Computed values

At the HISS level, intermetallic Mg2Pt9Ir (P4/mmm) shows a calculated electronic band gap of 0.00 eV.
At the HSE06+BSE level, Sr2SH2 (P-3m1) (+6.75% shear deformation between [1-100] and [0001]) shows a median photon energy hν for optical transitions of 5.713 eV.
According to DFT (LDA), C26H16S2 (P21/c) (remark: doubtful: it includes the strain energy of another functional's geometry) has a ΔHf of 0.02 eV atom⁻¹.
According to B3PW91, calcium nitride (CaN6) (Fddd) (-1.2% (100) biaxial strain) has a calculated electronic band gap of 5.07 eV.
At the GFN1-xTB (tight binding) level, Ga4NP2As (P3m1) (P3m1 ordering, 40% unlike pairs) shows an E − E(P3m1 order, 20% unlike pairs) of 5.120 meV atom⁻¹.
At the DFT-r2SCAN level, iridium nickel germanide (Ir5Ni2Ge4) (P3m1) shows a mean atomic volume of 14.5 Å³/atom.
At the revTPSS level, intermetallic Ta3W2Mo3 (Pmmm) (+2% (001) biaxial strain) shows a density of electronic states g(E) within roughly 0.2 eV on either side of the Fermi level of 0.534 states/eV per atom.
According to DFT-HSE06, Cu2Ag7 (P-31m) (at 12 GPa) has a calculated electronic band gap of 0.00 eV.
According to rVV10, W2N3 (P63/mmc) (at 1.5 GPa) has a density of electronic states g(E) within roughly 0.2 eV on either side of the Fermi level of 0.401 states/eV per atom.
At the DFT-HSE06 level, Mg2AgAlTe4 (I-42m) (-1.5% biaxial strain in the (100) plane) shows a calculated smallest direct gap of 2.649 eV, a hole conductivity effective mass (directional harmonic mean) of 0.473 m_e, a strain energy of 1.778 meV atom⁻¹ and a half-trace of the in-plane stress tensor (compression negative) of -0.691 GPa.
At the SCAN level, lithium barium niobium oxide (Li2BaNb2O7) (I4/mmm) shows an electron effective mass m* of 0.44 m_e.
According to DFT-HSE06, strontium bismuth oxide (SrBi2O6) (P-31m) (P = 7.5 GPa) has an electron effective mass m* of 0.39 m_e.
According to PET-OMat-S (machine-learned potential), zinc copper aluminum sulfide (ZnCu2Al2S6) (P1) has a ΔHf of -0.66 eV atom⁻¹.
According to DFT (LDA), intermetallic SrMgAl4 (P6/mmm) has a mean atomic volume of 21.3 Å³/atom.
At the RS-DDH+SOC level, RbKTiCl6 (I-4) shows a calculated smallest direct gap of 4.717 eV.
According to DFT (LDA), intermetallic CeAu2Ga2 (I4/mmm) (constrained to the CeAu2Si2 lattice) has a spin polarization around the Fermi energy of 53.55 %.